Crystal; Symmetry; Case; Method; Calculated bandgap [eV]; expt.
Mg2CdZnSe2S2; Amm2; -; r²SCAN; 2.38; -
RbNa4CuO2Se; P4/mmm; on the lattice of KNa4CuO2Se; HSE06; 2.72; -
Sc2S; P4/nmm; -0.75% biaxial strain in the (100) plane; HSE06; 0.00; -
α-Ta2C; P-3m1, No. 164; (11-20)-plane biaxial strain: +1.6%; HSE06; 0.00; unstrained Ta2C (P-3m1): band gap = 0 eV (a metal, no gap)
ordered Sn0.5Ge0.5Se2; P-42c, No. 112; -; HISS; 1.90; -
Cs2SrMnI2Br4; I4/mmm, No. 139; -; PBEsol; 1.94; -
Sr8N4Se; F-43m, No. 216; -; HSE06; 1.04; -
Mg2Zn2STe2Se; Pm; on the lattice of Cd2Zn2STe2Se; HSE06; 1.75; -
CdCN2; R-3m, No. 166; +1% (0001) biaxial strain, out-of-plane dimension fixed; HSE06; 3.59; -
ordered Mg0.75Zn0.25O; P-6m2, No. 187; -; PBEsol+D3(BJ); 2.37; -
rock-salt NbC; Fm-3m; +1% biaxial strain in the (110) plane; PBEsol; 0.00; unstrained NbC (NaCl type, Fm-3m): band gap = 0 eV (a metal, no gap)
NiRu3Cu8; P-3m1, No. 164; -; r²SCAN; 0.00; -
MgHfSiO5; Cc, No. 9; at the lattice parameters of MgTiSiO5; HSE06; 6.41; -
ScRhIr2; P4/mmm, No. 123; -; LDA; 0.00; -
In3Ga5Se5S3; P3m1, No. 156; under 4 GPa pressure; HISS; 1.74; -
Y2ScInN4; Cmmm, No. 65; (001)-plane biaxial strain: +1.2%; LAK; 1.42; -